Computed values

Pd₅Mn in Amm2, no. 38
functional: SOGGA
remark: doubtful: a missing or small moment may come from starting with too little spin, or none
magnetic moment: 0.00 Bohr magnetons per atom

CdI2-type vanadium(IV) telluride, -3% biaxial strain in the (0001) plane
functional: rev-vdW-DF2
density of states N(E) averaged over approximately E_F ± 0.2 eV: 0.727 states/eV per atom
avg. Fermi velocity v_F: 3.189 10⁵ m/s
spin polarization near the Fermi level: -7.02 %
largest local spin magnetic moment μ_spin: 0.581 μ_B
MAE density (easy axis if positive): -0.975 MJ/m³
orbital magnetic moment μ_L of the most magnetic species: -0.005 μ_B

W3MoO12 in Pmm2
functional: SevenNet-l3i5 (machine-learned potential)
volume per atom: 14.5 Å³/atom

Ni₂VTe₆ in C2/m, no. 12, at 3 GPa
functional: HSE06+D3(BJ)
magnetic moment: 0.22 Bohr magnetons per atom